Simulation summary

[r2SCAN+U] RbKCoO3 (Cmcm): net magnetization = 0.00 Bohr magnetons per atom
[DFT-PBE] Y₂Ta₇Ru₃B₈ (Pmmm): net magnetization = 0.00 Bohr magnetons per atom